cubic CuFeCr4Se8 (space group F-43m) / Boltzmann equation in r2SCAN (remark: without scattering by electrons or spins) / ratio of the best direction's lattice thermal conductivity to the worst's at 300 K by the Boltzmann equation in r2SCAN 1.00 / lattice thermal conductivity in its worst direction at 300 K by the Boltzmann equation in r2SCAN 10.00 W/(m K) / mean lattice thermal conductivity in r2SCAN at 300 K 10.0 W/(m K)
tetragonal AgAlSiSe4 (space group I-4) / Boltzmann equation in r2SCAN+rVV10 / ratio of the best direction's lattice thermal conductivity to the worst's at 300 K by the Boltzmann equation in r2SCAN 1.01 / lattice thermal conductivity in its worst direction at 300 K by the Boltzmann equation in r2SCAN 1.89 W/(m K) / mean width of the phonons, as a share of their frequency, in r2SCAN with dispersion forces at 300 K 2.5 % / mean lattice thermal conductivity at 300 K by the Boltzmann equation in r2SCAN 1.91 W/(m K)
monoclinic Mg2HgTe3 (space group Cc) / Boltzmann equation in r2SCAN+rVV10 / ratio of the best direction's lattice thermal conductivity to the worst's at 300 K by the Boltzmann equation in r2SCAN 1.21 / lattice thermal conductivity in its worst direction at 300 K by the Boltzmann equation in r2SCAN 1.06 W/(m K) / mean width of the phonons, as a share of their frequency, in r2SCAN with dispersion forces at 300 K 2.9 % / mean lattice thermal conductivity at 300 K by the Boltzmann equation in r2SCAN 1.18 W/(m K)
SrFeTeO6 (space group C2) / Boltzmann equation in r2SCAN (remark: without scattering by spins) / ratio of the best direction's lattice thermal conductivity to the worst's at 300 K by the Boltzmann equation in r2SCAN 1.81 / lattice thermal conductivity in r2SCAN at 300 K in the worst direction 4.09 W/(m K) / mean lattice thermal conductivity at 300 K by the Boltzmann equation in r2SCAN 6.11 W/(m K)
monoclinic Hg2CdS3 (space group Cc) / Boltzmann equation in r2SCAN / ratio of the best direction's lattice thermal conductivity to the worst's at 300 K by the Boltzmann equation in r2SCAN 1.38 / lattice thermal conductivity in its worst direction at 300 K by the Boltzmann equation in r2SCAN 0.49 W/(m K) / mean width of the phonons, as a share of their frequency, at 300 K by the Boltzmann equation in r2SCAN 7.16 % / mean lattice thermal conductivity in r2SCAN at 300 K 0.566 W/(m K)
tetragonal Ga2TeSe2 (space group I41md) / Boltzmann equation in r2SCAN / ratio of the best direction's lattice thermal conductivity to the worst's at 300 K by the Boltzmann equation in r2SCAN 1.05 / lattice thermal conductivity in its worst direction at 300 K by the Boltzmann equation in r2SCAN 2.90 W/(m K) / mean width of the phonons, as a share of their frequency, in r2SCAN at 300 K 1.2 % / mean lattice thermal conductivity at 300 K by the Boltzmann equation in r2SCAN 2.99 W/(m K)
tetragonal Cu2MgSiTe4 (space group I-42m) / Boltzmann equation in r2SCAN / ratio of the best direction's lattice thermal conductivity to the worst's at 300 K by the Boltzmann equation in r2SCAN 1.21 / lattice thermal conductivity in its worst direction at 300 K by the Boltzmann equation in r2SCAN 5.29 W/(m K) / mean width of the phonons, as a share of their frequency, in r2SCAN at 300 K 1.2 % / mean lattice thermal conductivity at 300 K by the Boltzmann equation in r2SCAN 6.04 W/(m K)
trigonal Ti4InAlN2 (space group P-3m1) / Boltzmann equation in r2SCAN+rVV10 (remark: without scattering by electrons; metallic, and in good metals electrons carry most of the heat; the lattice part leaves out scattering by electrons, so may be too high) / ratio of the best direction's lattice thermal conductivity to the worst's at 300 K by the Boltzmann equation in r2SCAN 4.82 / lattice thermal conductivity in its worst direction at 300 K by the Boltzmann equation in r2SCAN 6.10 W/(m K) / mean lattice thermal conductivity at 300 K by the Boltzmann equation in r2SCAN 21.64 W/(m K)